Simulation summary

monoclinic ZnCd3S3Se(010) slab (Cm), 8.1 Å thick layer
functional: HSE06
surface energy: 0.3 J/m2